Relaxed structures from a DFT study of a Ge dangling bond (backed by two Ge and one Si) near the interface of SiO2 on relaxed Si0.25Ge0.75(001)

They can include metastable forms and reference structures, such as a clean host or a free molecule. Learned potentials proposed many of the starting structures, and made any amorphous part.

A reaction's end (FGe70H4O72Si66, net moment 1 μB), relaxed in r2SCAN:
213
Lattice="11.2212 0 0 0 11.2212 0 0.0683 0.5976 30.4881" pbc="T T T"
O 3.85 0.417 0.013
O 10.649 5.574 0.149
O 11.164 0.284 0.372
Ge 6.881 1.23 0.456
O 5.373 9.52 0.495
Ge 1.65 7.359 0.554
Si 4.832 4.82 0.71
Si 6.678 6.446 0.697
Si 1.017 1.437 0.799
Si 9.678 4.5 0.903
Si 10.108 10.35 0.856
Si 3.024 0.394 1.462
Si 5.854 8.476 1.666
H 2.981 10.165 1.804
Ge 5.733 2.927 1.897
Ge 2.948 5.784 1.907
Ge 0.099 8.643 2.019
Ge 8.391 0.182 2.07
Ge 11.092 2.996 2.12
Ge 8.307 5.772 2.303
Ge 4.177 1.565 3.242
Ge 4.282 7.33 3.265
Ge 7.043 9.831 3.327
Ge 1.458 4.4 3.351
Ge 9.841 7.266 3.447
Ge 9.701 1.624 3.55
Ge 6.996 4.229 3.575
Ge 1.367 9.993 3.581
Ge 5.57 0.092 4.672
Si 2.841 2.968 4.714
Ge 0.021 5.781 4.79
Ge 5.541 5.779 4.774
Si 2.889 8.624 4.797
Si 8.452 8.614 4.841
Ge 11.131 0.18 4.902
Si 8.404 2.973 4.99
Si 4.16 4.355 6.147
Ge 6.971 1.497 6.184
Ge 1.444 1.607 6.156
Si 9.847 4.383 6.215
Ge 1.45 7.21 6.157
Ge 7.04 7.167 6.154
Si 4.226 9.986 6.169
Si 9.77 9.968 6.257
Ge 5.571 2.968 7.548
Ge 2.838 0.158 7.563
Ge 0.023 2.991 7.582
Ge 2.806 5.745 7.57
Ge 8.445 5.768 7.587
Ge 5.618 8.596 7.552
Ge 11.226 8.592 7.586
Ge 8.395 11.356 7.627
Ge 4.19 1.589 9.019
Ge 9.825 1.577 8.998
Ge 7.034 4.332 8.987
Ge 1.418 4.361 9.028
Ge 4.204 7.187 8.974
Ge 9.809 7.195 9.025
Ge 1.438 9.974 9.011
Ge 7.007 9.954 9.038
Si 2.827 2.994 10.412
Si 8.455 2.971 10.387
Ge 11.195 5.741 10.42
Ge 5.595 5.751 10.378
Si 2.84 8.578 10.394
Si 8.413 8.591 10.408
Ge 5.603 11.384 10.429
Ge 11.227 11.375 10.42
Si 9.79 9.962 11.748
Ge 1.446 1.607 11.804
Ge 7.069 1.6 11.795
Si 9.802 4.325 11.788
Si 4.199 4.367 11.772
Ge 1.435 7.157 11.766
Ge 7.01 7.178 11.775
Si 4.211 9.957 11.769
Ge 8.404 5.722 13.148
Ge 11.164 8.543 13.093
Ge 11.227 3.005 13.222
Ge 5.642 3.054 13.165
Ge 2.812 5.715 13.207
Ge 5.57 8.569 13.193
Ge 2.882 11.382 13.161
Ge 8.468 11.366 13.188
Ge 1.369 9.955 14.426
Ge 4.326 1.602 14.578
Ge 9.827 1.598 14.637
Ge 9.817 7.085 14.554
Ge 4.126 7.183 14.638
Ge 7.07 9.917 14.579
Ge 1.436 4.339 14.727
Ge 6.983 4.46 14.687
Si 8.493 8.525 15.932
Si 2.65 8.593 15.916
Si 2.873 2.869 16.045
Si 8.415 3.019 15.983
Ge 0.063 11.344 15.96
Ge 5.744 11.363 15.998
Ge 11.229 5.815 16.129
Ge 5.553 5.92 16.146
Ge 3.756 10.367 17.03
Si 2.026 0.858 17.119
Si 10.296 9.504 17.112
Si 0.825 7.831 17.25
Si 7.211 1.545 17.334
Si 4.263 4.29 17.383
Si 7.048 7.389 17.432
Ge 9.895 4.203 17.48
H 10.915 3.158 17.958
O 8.426 0.897 18.269
O 7.734 6.274 18.389
Si 5.547 2.657 18.54
O 3.298 5.073 18.503
O 6.48 8.546 18.469
H 3.955 10.01 18.5
O 9.874 9.921 18.654
O 1.845 0.805 18.779
O 1.029 7.7 18.897
O 4.358 1.6 18.964
Si 8.883 5.502 19.219
Si 8.999 11.079 19.371
O 0.889 5.21 19.644
Si 2.923 1.577 19.712
Si 2.381 4.618 19.761
O 9.947 6.61 19.764
O 2.28 3.036 19.858
O 6.231 3.15 19.926
Si 0.328 6.699 19.96
Si 6.646 9.165 19.96
O 7.687 10.395 20.036
O 9.962 0.606 20.46
O 8.162 4.822 20.51
O 5.202 9.69 20.506
Si 6.721 4.251 20.983
O 5.586 5.405 21.027
O 7.159 8.024 21.01
O 3.185 0.966 21.166
O 2.981 5.122 21.161
O 3.982 7.499 21.277
O 0.683 7.149 21.464
Si 4.233 5.96 21.7
Si 4.418 8.982 21.747
Si 10.548 11.449 21.934
O 3.119 9.81 22.212
O 10.04 9.935 22.159
O 0.938 11.435 22.169
O 6.883 3.492 22.387
Si 2.546 11.328 22.363
Si 6.942 7.994 22.62
O 5.539 8.779 22.93
O 9.897 1.226 23.02
Si 0.512 6.871 23.042
O 6.9 6.468 23.138
O 11.019 5.451 23.335
O 4.24 5.794 23.308
O 8.146 8.677 23.411
Si 9.678 9.124 23.498
O 10.752 7.959 23.696
O 3.076 0.659 23.788
O 1.933 6.943 23.789
Si 6.579 3.039 23.901
O 5.185 2.239 24.015
Si 9.336 1.937 24.356
O 7.723 1.996 24.363
O 9.872 3.438 24.376
Si 3.213 6.251 24.477
Si 10.145 4.987 24.615
Si 7.177 5.906 24.638
Si 4.095 1.367 24.832
O 6.568 4.407 24.79
O 8.778 5.825 24.803
O 9.753 10.045 24.786
O 2.811 4.947 25.326
O 3.924 7.337 25.433
O 9.844 1.198 25.705
O 3.226 2.386 25.729
O 6.531 6.966 25.688
O 4.816 11.535 25.839
O 10.991 5.193 25.972
Si 10.293 10.899 26.006
O 0.687 10.781 26.135
Si 3.237 3.839 26.413
Si 5.191 7.564 26.413
O 5.231 9.132 26.8
O 4.671 4.176 27.075
Si 4.598 10.588 27.149
O 9.639 10.301 27.363
O 2.997 10.531 27.421
Si 1.482 11.037 27.535
O 2.194 3.833 27.621
Si 10.731 5.102 27.556
O 5.017 6.705 27.774
O 1.296 1.379 27.859
O 9.234 5.629 27.913
O 10.926 3.575 28.095
Si 5.247 5.161 28.214
O 0.592 6.092 28.264
Si 1.154 2.885 28.388
O 6.814 4.773 28.35
O 5.309 11.165 28.5
Si 10.345 9.752 28.707
O 0.695 10.194 28.682
O 10.353 8.15 28.877
Si 8.087 5.479 29.044
Si 0.196 7.077 29.488
O 4.52 4.979 29.648
O 7.544 6.879 29.71
H 7.769 2.421 29.811
O 1.482 2.904 29.961
O 9.532 10.377 29.952
Si 5.316 11.49 30.107
O 8.721 4.542 30.223
F 2.924 9.066 30.384

A reaction's end (FGe70H4O72Si66, net moment 1 μB), relaxed in r2SCAN:
213
Lattice="11.2212 0 0 0 11.2212 0 0.0683 0.5976 30.4881" pbc="T T T"
O 10.523 5.548 0.086
O 11.136 0.324 0.36
O 3.554 11.097 0.425
Ge 6.653 1.204 0.499
O 5.42 9.362 0.516
Ge 1.566 7.407 0.589
Si 4.784 4.845 0.688
Si 6.671 6.39 0.714
Si 0.974 1.492 0.809
Si 10.064 10.394 0.825
Si 9.615 4.479 0.905
Si 5.903 8.382 1.732
Si 2.758 0.367 1.809
Ge 5.645 2.961 1.923
Ge 2.909 5.824 1.885
Ge 8.322 0.206 2.026
Ge 0.042 8.673 2.01
Ge 11.053 3.038 2.113
Ge 8.29 5.75 2.324
Ge 4.167 1.601 3.32
Ge 4.306 7.273 3.292
Ge 7.056 9.828 3.34
Ge 1.574 10.036 3.326
Ge 1.446 4.405 3.351
Ge 9.704 1.598 3.519
Ge 9.825 7.261 3.456
Ge 6.994 4.196 3.593
Si 2.91 8.626 4.748
Ge 5.582 11.311 4.691
Ge 0.029 0.143 4.757
Si 2.826 2.998 4.762
Ge 5.56 5.749 4.803
Ge 0.023 5.787 4.791
Si 8.464 8.619 4.854
Si 8.428 2.944 4.987
Ge 1.427 1.6 6.144
Ge 1.47 7.228 6.13
Ge 6.991 1.491 6.193
Si 4.168 4.362 6.18
Si 9.848 4.381 6.21
Ge 7.046 7.171 6.161
Si 4.222 9.979 6.16
Si 9.854 9.984 6.185
Ge 2.839 0.16 7.552
Ge 0.02 2.988 7.578
Ge 5.585 2.961 7.558
Ge 2.813 5.772 7.568
Ge 8.451 5.769 7.587
Ge 0.027 8.598 7.57
Ge 5.62 8.6 7.551
Ge 8.456 11.349 7.587
Ge 4.2 1.58 9.016
Ge 9.834 1.577 9.001
Ge 7.044 4.334 8.991
Ge 1.43 4.364 9.012
Ge 4.214 7.196 8.983
Ge 9.827 7.199 9.011
Ge 1.45 9.976 9.008
Ge 7.046 9.955 9.005
Si 2.839 2.997 10.403
Si 8.464 2.971 10.388
Ge 11.209 5.742 10.411
Ge 5.605 5.754 10.381
Si 2.852 8.586 10.398
Si 8.429 8.59 10.398
Ge 5.632 11.379 10.41
Ge 11.241 11.377 10.42
Si 9.802 9.963 11.745
Ge 1.46 1.612 11.802
Ge 7.078 1.601 11.794
Si 9.815 4.329 11.784
Si 4.207 4.368 11.772
Ge 1.446 7.158 11.763
Ge 7.025 7.182 11.771
Si 4.234 9.963 11.762
Ge 8.418 5.725 13.147
Ge 11.177 8.546 13.091
Ge 11.239 3.009 13.221
Ge 5.652 3.056 13.164
Ge 2.822 5.716 13.207
Ge 5.585 8.572 13.191
Ge 2.903 11.388 13.156
Ge 8.481 11.368 13.188
Ge 1.387 9.96 14.421
Ge 4.338 1.607 14.583
Ge 9.84 1.602 14.639
Ge 9.833 7.088 14.553
Ge 4.137 7.186 14.636
Ge 7.083 9.92 14.58
Ge 1.446 4.341 14.732
Ge 6.994 4.463 14.685
Si 8.51 8.528 15.928
Si 2.662 8.596 15.916
Si 8.427 3.024 15.986
Ge 0.082 11.348 15.958
Ge 5.758 11.366 16.001
Si 2.884 2.873 16.052
Ge 11.239 5.818 16.136
Ge 5.563 5.922 16.145
Ge 3.77 10.369 17.031
Si 2.042 0.859 17.13
Si 10.311 9.51 17.11
Si 7.222 1.551 17.339
Si 0.837 7.835 17.256
Si 4.27 4.298 17.389
Si 7.061 7.394 17.424
Ge 9.899 4.212 17.49
H 10.919 3.167 17.969
O 8.437 0.907 18.275
O 7.739 6.286 18.394
O 6.493 8.567 18.442
Si 5.559 2.667 18.545
O 3.303 5.081 18.508
H 3.97 10.011 18.5
O 9.892 9.934 18.651
O 1.867 0.801 18.791
O 1.035 7.709 18.905
O 4.372 1.611 18.976
Si 8.885 5.514 19.23
Si 9.017 11.088 19.375
Si 2.937 1.587 19.724
O 0.894 5.223 19.655
Si 2.384 4.625 19.766
O 9.951 6.622 19.771
O 2.28 3.042 19.851
O 6.248 3.166 19.925
Si 6.658 9.172 19.941
Si 0.333 6.711 19.972
O 7.707 10.395 20.036
O 9.984 0.618 20.459
O 8.162 4.84 20.524
O 5.214 9.696 20.488
Si 6.715 4.273 20.988
O 5.58 5.425 21.01
O 7.16 8.009 20.971
O 3.204 0.997 21.188
O 2.982 5.121 21.171
O 3.969 7.509 21.253
O 0.679 7.165 21.477
Si 4.23 5.977 21.695
Si 4.427 8.986 21.726
Si 10.574 11.469 21.936
O 3.136 9.824 22.196
O 10.075 9.951 22.155
O 0.963 11.462 22.186
O 6.842 3.518 22.396
Si 2.573 11.341 22.379
Si 6.955 7.979 22.582
O 5.552 8.761 22.9
O 9.909 1.241 23.017
O 6.935 6.455 23.108
Si 0.529 6.907 23.063
O 4.252 5.828 23.304
O 11.054 5.485 23.378
O 8.166 8.668 23.351
Si 9.682 9.142 23.485
O 10.776 8.002 23.721
O 3.121 0.634 23.811
O 1.96 6.994 23.79
Si 6.571 3.073 23.919
O 5.187 2.265 24.075
O 7.722 2.023 24.344
Si 9.333 1.963 24.342
O 9.871 3.463 24.349
Si 3.24 6.304 24.48
Si 10.162 5.001 24.637
Si 7.205 5.941 24.628
O 6.59 4.445 24.805
O 8.804 5.857 24.816
O 9.674 10.078 24.767
Si 4.093 1.383 24.877
O 2.834 5.011 25.345
O 3.958 7.402 25.414
O 6.568 7.049 25.632
O 9.812 1.227 25.703
O 3.164 2.421 25.691
O 4.797 11.599 25.948
O 10.99 5.151 26.01
Si 10.232 10.917 25.987
O 0.625 10.791 26.097
Si 3.223 3.861 26.401
Si 5.23 7.608 26.395
O 5.259 9.174 26.825
O 4.666 4.127 27.073
Si 4.536 10.585 27.209
O 9.595 10.307 27.346
O 2.922 10.479 27.336
Si 1.435 11.04 27.484
O 2.18 3.856 27.613
Si 10.738 5.088 27.597
O 5.089 6.662 27.694
O 1.308 1.386 27.816
O 9.231 5.584 27.95
O 10.941 3.57 28.166
Si 5.263 5.135 28.181
O 6.817 4.709 28.335
O 0.582 6.111 28.283
Si 1.178 2.878 28.391
O 5.064 11.179 28.647
Si 10.313 9.764 28.687
O 0.66 10.22 28.655
O 10.328 8.166 28.869
Si 8.071 5.411 29.062
F 3.93 8.525 29.182
Si 0.147 7.083 29.508
O 4.526 4.993 29.619
O 7.524 6.812 29.724
H 7.428 2.34 29.751
H 3.283 8.775 29.825
O 9.505 10.406 29.925
O 1.571 2.85 29.953
O 8.654 4.457 30.259
Si 5.101 11.358 30.281

A reaction's end (FGe70H4O72Si66, net moment 1 μB), relaxed in r2SCAN:
213
Lattice="11.2212 0 0 0 11.2212 0 0.0683 0.5976 30.4881" pbc="T T T"
Ge 2.118 7.362 0.086
O 10.712 5.635 0.206
O 11.114 0.328 0.384
H 2.307 8.839 0.416
O 3.571 11.166 0.418
Ge 6.66 1.195 0.498
O 5.36 9.334 0.495
Si 4.811 4.827 0.697
Si 6.681 6.392 0.706
Si 0.956 1.501 0.809
Si 10.034 10.403 0.835
Si 9.707 4.558 0.91
Si 5.886 8.382 1.718
Si 2.747 0.381 1.802
Ge 5.656 2.945 1.933
Ge 2.931 5.844 1.857
Ge 11.169 8.648 2.014
Ge 8.306 0.224 2.053
Ge 11.062 3.056 2.122
Ge 8.301 5.764 2.315
Ge 4.151 1.61 3.323
Ge 1.454 4.447 3.322
Ge 4.309 7.276 3.286
Ge 7.032 9.834 3.335
Ge 1.552 9.997 3.27
Ge 9.71 1.614 3.52
Ge 9.787 7.279 3.484
Ge 7.01 4.197 3.58
Ge 0.025 0.133 4.735
Ge 5.564 0.098 4.694
Si 2.818 3.03 4.748
Si 2.898 8.629 4.731
Ge 0.012 5.8 4.787
Ge 5.569 5.754 4.792
Si 8.424 8.636 4.877
Si 8.428 2.951 4.992
Ge 1.426 1.607 6.122
Ge 1.464 7.235 6.123
Ge 6.986 1.495 6.188
Si 4.171 4.372 6.172
Si 9.849 4.388 6.21
Ge 7.029 7.175 6.176
Si 4.207 9.98 6.154
Si 9.847 9.992 6.179
Ge 2.831 0.171 7.542
Ge 0.016 2.987 7.572
Ge 5.581 2.969 7.555
Ge 2.811 5.78 7.561
Ge 8.449 5.774 7.588
Ge 0.021 8.604 7.565
Ge 5.599 8.604 7.557
Ge 8.45 11.357 7.587
Ge 4.196 1.585 9.011
Ge 9.831 1.583 9
Ge 7.041 4.339 8.99
Ge 1.43 4.365 9.004
Ge 4.202 7.2 8.989
Ge 9.825 7.205 9.01
Ge 1.443 9.985 9.003
Ge 7.038 9.958 9.001
Si 2.836 3.002 10.4
Si 8.459 2.977 10.389
Ge 11.207 5.745 10.405
Ge 5.599 5.758 10.381
Si 2.841 8.594 10.399
Si 8.424 8.595 10.395
Ge 5.627 11.384 10.407
Ge 11.235 11.382 10.419
Si 9.796 9.967 11.743
Ge 1.456 1.617 11.8
Ge 7.074 1.605 11.793
Si 9.812 4.334 11.782
Si 4.203 4.371 11.771
Ge 1.44 7.162 11.763
Ge 7.021 7.186 11.77
Si 4.229 9.967 11.76
Ge 8.414 5.73 13.146
Ge 11.17 8.549 13.09
Ge 11.236 3.014 13.22
Ge 5.647 3.059 13.164
Ge 2.818 5.721 13.207
Ge 5.58 8.576 13.19
Ge 2.899 11.392 13.155
Ge 8.476 11.372 13.187
Ge 1.382 9.963 14.419
Ge 4.335 1.61 14.584
Ge 9.837 1.606 14.637
Ge 9.828 7.092 14.554
Ge 4.135 7.189 14.637
Ge 7.079 9.923 14.58
Ge 1.442 4.345 14.732
Ge 6.992 4.465 14.684
Si 8.506 8.532 15.931
Si 2.657 8.599 15.915
Si 8.424 3.027 15.986
Ge 0.078 11.351 15.957
Ge 5.755 11.368 16.001
Si 2.881 2.876 16.052
Ge 11.235 5.822 16.136
Ge 5.562 5.924 16.145
Ge 3.766 10.371 17.03
Si 2.038 0.862 17.129
Si 10.307 9.515 17.113
Si 7.221 1.552 17.34
Si 0.832 7.838 17.257
Si 4.269 4.299 17.389
Si 7.058 7.396 17.425
Ge 9.895 4.215 17.491
H 10.915 3.169 17.968
O 8.435 0.911 18.28
O 7.74 6.293 18.4
O 6.485 8.57 18.44
Si 5.557 2.667 18.545
O 3.304 5.081 18.511
H 3.965 10.012 18.499
O 9.893 9.941 18.655
O 1.864 0.802 18.79
O 1.031 7.708 18.904
O 4.37 1.61 18.972
Si 8.882 5.515 19.236
Si 9.014 11.092 19.38
O 0.894 5.219 19.649
Si 2.936 1.585 19.723
Si 2.383 4.623 19.767
O 9.952 6.617 19.782
O 2.281 3.04 19.855
O 6.244 3.162 19.926
Si 6.653 9.173 19.938
Si 0.335 6.707 19.973
O 7.703 10.395 20.036
O 9.973 0.62 20.472
O 8.157 4.837 20.526
O 5.21 9.697 20.488
Si 6.709 4.27 20.989
O 5.574 5.424 21.005
O 7.155 8.008 20.965
O 3.205 0.991 21.185
O 2.978 5.121 21.173
O 3.966 7.51 21.252
O 0.695 7.156 21.476
Si 4.227 5.977 21.693
Si 4.425 8.985 21.726
Si 10.571 11.469 21.945
O 3.135 9.822 22.201
O 10.081 9.947 22.16
O 0.962 11.465 22.183
O 6.828 3.515 22.399
Si 2.57 11.34 22.377
Si 6.954 7.975 22.576
O 5.552 8.759 22.899
O 9.913 1.236 23.036
O 6.934 6.45 23.099
Si 0.532 6.886 23.058
O 4.255 5.829 23.302
O 8.168 8.66 23.343
O 11.041 5.466 23.353
Si 9.686 9.127 23.482
O 10.777 7.982 23.713
O 3.114 0.637 23.81
O 1.952 6.957 23.808
Si 6.567 3.073 23.924
O 5.197 2.241 24.09
O 7.735 2.046 24.354
Si 9.343 1.956 24.366
O 9.92 3.441 24.408
Si 3.246 6.284 24.489
Si 10.17 4.997 24.634
Si 7.198 5.938 24.621
O 6.565 4.449 24.803
O 8.796 5.828 24.801
O 9.68 10.049 24.772
Si 4.093 1.364 24.883
O 2.876 4.98 25.352
O 3.956 7.381 25.43
O 6.571 7.058 25.619
O 9.791 1.193 25.723
O 3.18 2.397 25.718
O 4.778 11.551 25.941
O 11.011 5.217 25.991
Si 10.224 10.885 26
O 0.619 10.776 26.115
Si 3.254 3.84 26.422
Si 5.232 7.581 26.41
O 5.226 9.136 26.881
O 4.701 4.083 27.097
Si 4.515 10.562 27.218
O 9.584 10.259 27.35
O 2.904 10.456 27.377
Si 1.423 11.047 27.501
O 2.203 3.861 27.626
Si 10.745 5.129 27.576
O 5.135 6.616 27.694
O 1.307 1.401 27.802
O 9.239 5.639 27.914
O 10.944 3.6 28.118
Si 5.299 5.097 28.202
O 0.58 6.131 28.294
Si 1.169 2.894 28.376
O 6.86 4.689 28.371
O 5.053 11.16 28.648
Si 10.297 9.779 28.718
O 0.633 10.26 28.682
O 10.35 8.189 28.962
Si 8.108 5.447 29.052
F 3.528 7.794 29.415
Si 0.232 7.131 29.526
O 4.561 4.943 29.636
O 7.539 6.836 29.716
H 7.452 2.361 29.772
O 1.528 2.859 29.945
O 9.462 10.45 29.924
O 8.784 4.54 30.232
Si 5.095 11.354 30.278

A reaction's end (FGe70H4O72Si66, net moment 1 μB), relaxed in r2SCAN:
213
Lattice="11.2212 0 0 0 11.2212 0 0.0683 0.5976 30.4881" pbc="T T T"
O 10.601 5.555 0.062
O 3.539 0.023 0.417
O 11.096 0.362 0.351
Si 6.491 6.508 0.381
Ge 6.658 1.197 0.493
Ge 1.585 7.36 0.491
Si 4.784 4.796 0.651
O 5.352 9.46 0.729
Si 0.922 1.535 0.825
Si 10.061 10.394 0.816
Si 9.617 4.53 0.857
Si 2.737 0.431 1.814
Ge 2.909 5.793 1.849
Ge 5.669 2.967 1.913
Si 5.871 8.436 1.894
Ge 8.316 0.203 2.026
Ge 0.075 8.679 1.962
Ge 11.01 3.088 2.139
Ge 8.23 5.89 2.168
Ge 4.165 1.647 3.321
Ge 1.441 4.435 3.343
Ge 4.235 7.276 3.304
Ge 1.57 10.064 3.299
Ge 9.817 7.299 3.393
Ge 7.063 9.883 3.414
Ge 9.672 1.623 3.515
Ge 7.007 4.304 3.509
Ge 5.565 0.147 4.718
Ge 0.021 0.169 4.739
Si 2.82 3.035 4.762
Ge 5.545 5.785 4.784
Ge 11.223 5.821 4.767
Si 2.871 8.663 4.757
Si 8.405 3.018 4.945
Si 8.487 8.64 4.86
Ge 1.424 1.622 6.131
Ge 7.043 7.197 6.148
Ge 1.435 7.265 6.129
Ge 6.978 1.566 6.181
Si 4.164 4.398 6.175
Si 9.84 4.414 6.193
Si 4.21 10.004 6.16
Si 9.859 10.016 6.186
Ge 5.617 8.624 7.544
Ge 2.827 0.184 7.554
Ge 8.447 0.175 7.564
Ge 5.569 3.003 7.569
Ge 11.234 3.012 7.563
Ge 2.799 5.809 7.556
Ge 8.441 5.792 7.581
Ge 11.234 8.631 7.586
Ge 4.19 1.604 9.016
Ge 9.83 1.603 8.993
Ge 1.424 4.388 9
Ge 7.038 4.362 8.995
Ge 4.208 7.223 8.976
Ge 9.813 7.222 9.012
Ge 1.446 10 9.016
Ge 7.042 9.991 8.989
Si 2.828 3.021 10.401
Si 8.458 2.991 10.388
Ge 5.594 5.778 10.381
Ge 11.201 5.762 10.407
Si 2.848 8.607 10.401
Si 8.417 8.618 10.393
Ge 5.626 11.401 10.407
Ge 11.231 11.401 10.42
Si 9.795 9.981 11.744
Ge 1.452 1.633 11.801
Ge 7.074 1.617 11.796
Si 9.811 4.346 11.783
Si 4.201 4.386 11.772
Ge 1.442 7.174 11.763
Ge 7.016 7.205 11.769
Si 4.231 9.981 11.763
Ge 8.409 5.741 13.142
Ge 11.171 8.56 13.091
Ge 11.232 3.024 13.224
Ge 5.645 3.07 13.166
Ge 2.816 5.73 13.212
Ge 5.577 8.587 13.195
Ge 2.897 11.405 13.154
Ge 8.474 11.381 13.192
Ge 1.385 9.972 14.421
Ge 4.334 1.618 14.585
Ge 9.837 1.612 14.642
Ge 9.827 7.096 14.55
Ge 4.137 7.195 14.643
Ge 7.079 9.926 14.584
Ge 1.443 4.35 14.736
Ge 6.992 4.473 14.687
Si 8.502 8.527 15.932
Si 2.659 8.605 15.917
Si 8.423 3.031 15.992
Ge 0.079 11.356 15.962
Ge 5.753 11.372 16
Si 2.879 2.878 16.057
Ge 11.232 5.823 16.136
Ge 5.562 5.926 16.156
Ge 3.768 10.374 17.036
Si 2.038 0.864 17.139
Si 10.306 9.509 17.102
Si 7.221 1.548 17.34
Si 0.832 7.837 17.252
Si 4.271 4.295 17.396
Si 7.066 7.386 17.445
Ge 9.9 4.213 17.498
H 10.925 3.168 17.964
O 8.436 0.899 18.275
O 7.744 6.274 18.414
Si 5.558 2.659 18.55
O 3.311 5.073 18.524
O 6.505 8.553 18.472
H 3.975 10.013 18.504
O 9.882 9.917 18.645
O 1.865 0.802 18.8
O 1.026 7.709 18.9
O 4.37 1.609 18.993
Si 8.889 5.502 19.253
Si 9.02 11.078 19.371
Si 2.934 1.582 19.739
O 0.904 5.225 19.666
Si 2.39 4.62 19.782
O 9.955 6.61 19.796
O 2.28 3.037 19.873
O 6.259 3.157 19.923
Si 0.339 6.713 19.977
Si 6.672 9.164 19.967
O 7.713 10.394 20.048
O 10.003 0.594 20.448
O 8.17 4.821 20.548
O 5.226 9.687 20.508
Si 6.721 4.247 21.003
O 5.594 5.406 21.031
O 7.18 8.017 21.012
O 3.195 0.982 21.201
O 2.992 5.114 21.186
O 3.996 7.493 21.273
O 0.703 7.181 21.474
Si 4.245 5.96 21.713
Si 4.439 8.973 21.744
Si 10.576 11.434 21.927
O 10.065 9.919 22.146
O 3.135 9.798 22.197
O 0.963 11.425 22.2
O 6.819 3.473 22.405
Si 2.573 11.314 22.388
Si 6.963 7.983 22.622
O 5.558 8.767 22.929
O 9.9 1.206 22.997
O 6.924 6.458 23.147
Si 0.538 6.899 23.054
O 11.043 5.478 23.327
O 4.261 5.805 23.322
O 8.171 8.666 23.409
Si 9.696 9.133 23.499
O 10.787 7.987 23.727
O 3.132 0.587 23.825
O 1.961 6.963 23.801
Si 6.571 3.028 23.935
O 5.191 2.219 24.131
O 9.815 3.456 24.248
Si 9.329 1.941 24.312
O 7.716 1.965 24.344
Si 3.236 6.265 24.493
Si 10.154 4.975 24.58
Si 7.211 5.912 24.652
O 6.616 4.406 24.81
O 8.816 5.851 24.814
O 9.74 10.089 24.765
Si 4.086 1.328 24.911
O 2.822 4.957 25.332
O 3.953 7.343 25.454
O 9.851 1.248 25.681
O 3.14 2.367 25.703
O 6.561 6.98 25.695
O 11.017 5.054 25.937
Si 10.263 10.94 25.995
O 4.761 11.538 26.003
O 0.651 10.817 26.15
Si 3.223 3.815 26.392
Si 5.218 7.538 26.448
O 5.237 9.097 26.907
O 4.682 4.081 27.029
O 9.586 10.338 27.34
Si 4.52 10.519 27.268
O 2.914 10.361 27.404
Si 10.744 4.996 27.519
O 2.215 3.835 27.633
Si 1.455 10.999 27.552
O 9.219 5.44 27.841
O 5.049 6.598 27.755
O 1.427 1.343 27.913
O 10.973 3.49 28.102
Si 5.246 5.047 28.19
O 0.544 6.069 28.197
Si 1.217 2.852 28.411
O 6.797 4.611 28.354
Si 10.278 9.753 28.679
O 0.623 10.2 28.692
O 5.049 11.079 28.718
O 10.296 8.144 28.798
Si 8.103 5.3 29.001
Si 0.141 7.068 29.407
O 4.477 4.867 29.607
O 7.651 6.718 29.634
H 7.448 2.327 29.753
O 9.48 10.378 29.932
O 1.536 2.91 29.986
H 5.72 8.027 30.031
O 8.75 4.394 30.204
Si 5.068 11.369 30.34
F 2.871 9.079 30.367
